DFT results

* LaMgNi2 (space group P63/mmc): r²SCAN mean atoms-in-molecules (AIM) charge on La 1.26 e, mean atoms-in-molecules (AIM) charge on Mg 1.42 e, mean atoms-in-molecules (AIM) charge on Ni -1.34 e
* LaPtAuGa<sub>2</sub> intermetallic (space group P4/nmm): r²SCAN mean atoms-in-molecules (AIM) charge on La 1.67 e, mean atoms-in-molecules (AIM) charge on Pt -1.07 e, mean atoms-in-molecules (AIM) charge on Au -1.36 e, mean atoms-in-molecules (AIM) charge on Ga 0.38 e
* CsUSeS (space group R3m): r2SCAN+rVV10 mean atoms-in-molecules (AIM) charge on Cs 0.76 e, mean atoms-in-molecules (AIM) charge on U 1.87 e, mean atoms-in-molecules (AIM) charge on Se -1.27 e, mean atoms-in-molecules (AIM) charge on S -1.36 e
* Sc<sub>2</sub>Pd intermetallic (space group Fd-3m): r²SCAN mean atoms-in-molecules (AIM) charge on Sc 1.28 e, mean atoms-in-molecules (AIM) charge on Pd -2.23 e
* Mg<sub>2</sub>Ti<sub>5</sub>C<sub>3</sub> (magnesium titanium carbide) (space group R-3m): r²SCAN mean atoms-in-molecules (AIM) charge on Ti 1.11 e, mean atoms-in-molecules (AIM) charge on C -2.22 e
* ScFeNiAl intermetallic (space group F-43m): r²SCAN mean atoms-in-molecules (AIM) charge on Sc 1.45 e, mean atoms-in-molecules (AIM) charge on Fe -1.02 e, mean atoms-in-molecules (AIM) charge on Ni -1.41 e, mean atoms-in-molecules (AIM) charge on Al 0.98 e
* zinc aluminum selenide (ZnAl<sub>2</sub>Se<sub>4</sub>) (space group Fd-3m): r²SCAN mean atoms-in-molecules (AIM) charge on Zn 0.85 e, mean atoms-in-molecules (AIM) charge on Al 2.25 e, mean atoms-in-molecules (AIM) charge on Se -1.34 e
* Co<sub>3</sub>Be<sub>2</sub>Si (cobalt beryllium silicide) (space group P-3m1): r²SCAN mean atoms-in-molecules (AIM) charge on Co -1.21 e, mean atoms-in-molecules (AIM) charge on Be 1.58 e, mean atoms-in-molecules (AIM) charge on Si 0.47 e